Computed values

G0W0 from r2SCAN, with the vacuum from r2SCAN gives the (1 0 0) BST50 surface (I4mm, #107) an EA (G0W0) of 3.44 eV and an E_vac − E_VBM (G0W0, lowest-energy surface) of 7.00 eV. DFT-r2SCAN predicts that an interstitial B atom in Mg₂Cd₃In₆ (P-1, #2) (remark: sensitive to the k-mesh) has an Eb of one added B atom of -1.58 eV. learned potential, on a structure that it relaxed and DFT didn't predicts that the (0 0 1) NaTi₂O₄ surface (Pnma, #62) (slab: large) has a hydrogen adsorption energy predicted by a machine-learning interatomic potential on a structure optimised by the potential rather than by DFT of 0.541 eV. GW (G0W0 from r2SCAN) predicts that BiTa7O19 (P-6c2) (start: r²SCAN) has a calculated band gap of 4.78 eV.